DFT results

Task: estimate the HSE06 (partly with r²SCAN force constants) + T-matrix result for a H substitutional on C in 3C-silicon carbide (charge +3) (remark: not checked against measurements; the defect's scattering is probably a little low; a weak resonance can come from the cell's size; from a small supercell, whose images affect the defect strongly; rough, as an atom is too loosely held to be harmonic).
Answer: phonon-scattering resonance frequency f_res 4.6 THz

Task: estimate the PBEsol + dilute-defect thermodynamics result for ruthenium monosilicide (space group Pm-3m) (0.2 at.% excess Ru) (remark: the same calculation in r2SCAN missed its lab check on diffusion in compounds; a lower path may exist).
Answer: Arrhenius activation energy of diffusion by Ru interstitials at 300 °C, including defect formation and migration 7.93 eV and Arrhenius activation energy of diffusion by Si interstitials at 300 °C, including defect formation and migration 7.51 eV

Task: estimate the rev-vdW-DF2 result for oxygen adatom on carbon-precovered molybdenum (110) (5.3 × 10¹⁴ C atoms/cm²) (1.12 nm² cell) (remark: the surface itself rearranges; the layer rearranges into a lower form than its reference).
Answer: smallest bond length between O of the adsorbate and Mo of the surface 2.00 Å

Task: estimate the r²SCAN+rVV10 result for a Co substitutional on In in indium aluminum arsenide (In3AlAs4) (space group P-43m) (an ordered alloy) (remark: this charge state isn't settled).
Answer: Bader charge of the Co atom in charge state 0 0.53 e

Task: estimate the PW6B95-D3(BJ)//ωB97X-D3(BJ) result for the reactant complex of the gas-phase ligand exchange AlH(CH3)2 + AlH3 → AlH2(CH3) + AlH2(CH3) (singlet) (remark: not checked against measurements).
Answer: enthalpy relative to the separated reactants at 298 K -151.7 kJ mol⁻¹

Q: What does r²SCAN+rVV10 give for one CH4 molecule in porous organosilicate glass (SiCOH) with two methyl groups to three Si (modelled as Si27C18O45H54) (at one cell's bottleneck, centred 2.79 Å from the nearest atom of the undisturbed glass, closest contact H to H 2.40 Å, at the transition state) (remark: the glass is a bond-switching model; what the saddle joins is unconfirmed; one of the path's saddles is unconfirmed, so the barrier may be too low; a lower path may be missing; the top is approximate, as no saddle converged)?
A: The harmonic wavenumber ν̃ of the 13th highest guest mode in a rigid glass matrix is 100 cm^-1.

Q: What does HSE06-D3(BJ)//r²SCAN+rVV10 give for the etch step (*O)2SiF2 + CHF3(g) → (*O)SiF3 + *OCHF2 (CHF3 breaking the Si-O back bond) on amorphous SiO2 with 4.1 F per nm² (at the Si that starts bonded to F at 1.56, F at 1.58, O at 1.60 and O at 1.61 Å, whose 1.61 Å bond breaks, 1.45 nm² cell) (remark: not checked against measurements; one patch of a glass that a learned potential made; one site of one small amorphous model; the surface is metastable, as it has a lower form)?
A: The E_ads of the reactant (negative if bound) is -0.28 eV and the relative energy of the product (separated reactants = 0) is -0.06 eV.

Q: What does RPBE//r²SCAN+rVV10 give for the removal of one surface atom as Al(g) on initially bare Al(111), after adsorbing 10.9 S per nm² (0.83 nm² cell) (remark: not checked against measurements; a rebuilt layer, which a real surface needn't reach; an upper bound)?
A: The E_rem, lowest value among the sites found, any ligands sourced from the surface is 3.75 eV.

Q: What does a mean-field microkinetic model on r²SCAN+rVV10//rev-vdW-DF2 (worse than guessing on published processes) give for thermal ALD of rhodium films on Rh(111) from the β-diketonate precursor Rh(acac)(CO)2 with N2H4 as the second reactant (doses: 10 Pa for 2 s then 100 Pa for 10 s, with 5 s purges, acac: acetylacetonate) (remark: this model missed its lab check; the model has no sink for the precursor's carbon, so any that stays limits growth; the slab's lower magnetic state isn't used; self-limited growth)?
A: The net growth per cycle (GPC) of Rh at 300 °C is 4.9 atoms/nm².

Task: estimate the r²SCAN result for a C substitutional on O in monoclinic hafnium oxide (charge +4, at a 3-fold site of O, C1 symmetry, local vibrational mode: the 2nd highest of 3, mainly a stretch of O-C) (remark: its lab check passed, but had no case like this).
Answer: harmonic vibrational frequency shift on substituting ¹³C for the defect's ¹²C -30.8 cm^-1 and change in harmonic vibrational frequency on ¹⁸O labelling of one ¹⁶O lying 1.33 Å from the C of the defect -17.8 cm^-1

Task: estimate the PBEsol on HSE06 geometries result for the model's 2 Si atoms bonded to two Si, one H and one O in the Si in a stack of Si(001)/SiO2/Al2O3 stack (remark: atoms' shifts narrowly missed their lab check; one small model of the interface; the frozen core made Si's shifts 12% too large in test molecules).
Answer: mean initial-state Si 2p binding energy shift relative to the average in the Si interior 0.28 eV, min. initial-state Si 2p CLS (vs. Si interior average) 0.24 eV and max. initial-state Si 2p BE shift (vs. mean BE in the Si interior) 0.32 eV

Task: estimate the binary-encounter-Bethe (BEB) theory on Hartree-Fock orbitals with an ωB97M-V threshold result for gaseous ZnMe2(NCMe) (name: (acetonitrile)dimethylzinc) (remark: not checked against measurements).
Answer: total electron-impact ionization cross section Q_ion(10 eV) 0.284 Å², total electron-impact ionization cross section Q_ion(12 eV) 0.823 Å², total electron-impact ionization cross section Q_ion(15 eV) 2.26 Å², total electron-impact ionization cross section Q_ion(20 eV) 5.38 Å², total electron-impact ionization cross section Q_ion(30 eV) 10.2 Å² and total electron-impact ionization cross section Q_ion(50 eV) 14.2 Å²

Q: What does r²SCAN+rVV10 give for the ligand transfer O* + BF3 → O-BF2* + F*, which hands F to a top In atom (originally bonded to 5 O) on pristine bixbyite In2O3(111) surface (1.78 nm² cell) (remark: the ligand ends on another atom)?
A: The difference in zero-point vibrational energy between the product and the separated reactants is 0.02 eV.

Task: estimate the B3LYP-D4/C-PCM result for Si–O scission by 2 HF(aq) in the Si(OSiH3)3-OH cluster representing SiO2 (3 further explicit waters, etchant at 1 mol/L, its parts already together, associative path) (remark: this method missed its lab check).
Answer: ΔG at 25 °C from the lower to the upper of the two points defining the ωB97M-V barrier 70.8 kJ mol⁻¹

Task: estimate the HSE06 on r²SCAN geometries result for an O atom (bonded to 2 In, 1 Ga and 1 Zn; 3.50 Å from the defect) at an O vacancy (charge +2; the missing O was bonded to 2 In, 1 Ga and 1 Zn; nearest metals Ga at 2.1 Å, In at 2.3 Å, Zn at 2.5 Å, In at 2.7 Å and Ga at 3.6 Å) in amorphous 1:3:2 indium-gallium-zinc oxide (remark: such values missed their lab check; a learned potential made the glass; includes a lasting rearrangement of the glass).
Answer: oxygen-17 quadrupolar coupling C_Q -1.57 MHz

Task: estimate the ωB97M-V//PBE0-D3(BJ) result for gaseous RhI2 (remark: a ground state's spin is unsure).
Answer: ground-state spin multiplicity 4

Task: estimate the r²SCAN+rVV10 result for one Mo atom on free-standing graphene with a divacancy whose 4 rim atoms are alternately substituted by N and O (remark: not checked against measurements; leaving the opening costs more).
Answer: E_b for penetration through the sheet, from the landing site 0.14 eV

Q: What does GGA-PBEsol give for the band of the symmetric Ru-O stretch of O bonded to three Ru (mixed with the motion of the slab's own bonds; 4 modes per cell) on Ru(0001), with a quarter layer of O in hcp hollows (2×2) (1.0 nm² cell) (remark: such values missed their lab check in r2SCAN+rVV10)?
A: The mean harmonic wavenumber weighted by IR intensity is 529 cm^-1.

Task: estimate the one-shot HSE06 on r²SCAN+rVV10 orbitals and geometries result for a free-standing (110) film of 6 cation layers cut from tetragonal (P42/nmc) ZrO2 (indexed on a 3.6 × 3.6 × 5.2 Å cell, with 1 NH3 taken up on each face per 26 Å² cell) (remark: not checked against measurements; it may have no barrier to the lower form; only metastable).
Answer: surface energy σ (mean of both faces, relative to the crystal and free NH3 at 0 K) 1.23 J/m2, energy measured from the monoclinic (P21/c) bulk and a reservoir of free NH3 at 0 K 435.1 meV per cation and mean NH3 uptake energy per molecule, relative to the adsorbate-free film (negative if downhill) -0.916 eV

Task: estimate the RPBE ΔSCF on r²SCAN+rVV10 geometries result for a C atom (bonded to H, O and C) of intact adsorbed benzaldehyde on pristine Cu(111) (coverage 1.14 per nm²) (remark: its lab check passed, but had no case like this).
Answer: C 1s BE (vs. E_F, one-point calibration to experiment) 285.14 eV

Q: What does transition-state theory on rev-vdW-DF2//r²SCAN+rVV10 give for the reaction O-H* + hexyne → O-(hexyne·H)* (hexyne = 3-hexyne) on a-TiO2 (4.1 OH/nm²) (1.46 nm² cell, gas at 10 Pa) (remark: this method missed its lab check on sticking probabilities; one patch of a glass that a learned potential made; the product can fall back, so it assumes a further step that takes 1 s; the saddle may be that of another motion)?
A: The log10 of the net rate per site in s⁻¹ at 150 °C, for this reaction in the absence of competing ones is -3.0, the log10 of the net rate per site in s⁻¹ at 250 °C, for this reaction in the absence of competing ones is -5.1, the log10 of the net rate per site in s⁻¹ at 350 °C, for this reaction in the absence of competing ones is -6.7 and the log10 of the net rate per site in s⁻¹ at 450 °C, for this reaction in the absence of competing ones is -7.9.

Q: What does scalar-relativistic ωB97M-V give for a single gas-phase pair of neutral F and Ne atoms (lowest electronic state found, relative to the separate atoms) (remark: not checked against measurements)?
A: The potential energy of interaction with the atoms 0.3 Å apart is 961.3 eV, the potential energy of interaction with the atoms 0.35 Å apart is 664.4 eV, the potential energy of interaction with the atoms 0.4 Å apart is 467.7 eV, the potential energy of interaction with the atoms 0.45 Å apart is 333.0 eV, the potential energy of interaction with the atoms 0.5 Å apart is 240.0 eV and the potential energy of interaction with the atoms 0.6 Å apart is 129.7 eV.

Task: estimate the HSE06 (partly with r²SCAN force constants) + T-matrix and Boltzmann transport result for a Mg substitutional on Ga in hexagonal gallium nitride (charge -1, no free-carrier scattering, 1e20 defects/cm³, averaged over directions) (remark: the same calculation in r2SCAN missed its lab check on dopants that give free carriers; the defect's scattering is probably a little low).
Answer: phonon thermal conductivity at room temperature with defect-induced force-constant changes but no mass difference 192 W/mK

Q: What does ωB97X-D3(BJ) give for gaseous SnCl2(NCMe)⁻ (doublet, in loosely held pieces, anion of: (acetonitrile)dichlorotin)?
A: The E_ZPE is 1.303 eV.